First-principles data

crystal, functional, remark, thermodynamic threshold energy at 0 K [eV]
gas-phase dissociative electron attachment e⁻ + AlMe3 → AlMe2⁻ + CH3, ωB97M-V//ωB97X-D3(BJ), not checked against measurements, 2.70
the gas-phase ion-pair formation e⁻ + Si(SiCl3)Cl → SiCl⁺ + SiCl3⁻ + e⁻, B2GP-PLYP-D3(BJ)//ωB97X-D3(BJ), not checked against measurements, 6.96